[hybrid DFT (HSE06)] Sn_Ga near the a-HfO₂/a-InGaZnO₄ interface, at a depth of 1.1 Å in amorphous InGaZnO₄ from interface 1 (remark: one site in one model; shallow levels aren't counted; a lower state of another sort isn't counted): most stable charge state over the full E_F range of the a-InGaZnO₄ bandgap = 1 e
[RPBE on rescaled r2SCAN geometries] V2N (P-31m), interstitial B, under 1 bar each of B2H6 and H2, if no compound forms (remark: not checked against measurements; the lowest interstitial has a host atom off its site, which may take a high barrier to reach; in the undisturbed crystal it would dissolve less, bind to vacancies more strongly and perhaps move faster): log10 of the equilibrium concentration of dissolved B in atoms per host atom at 100 °C = -3.3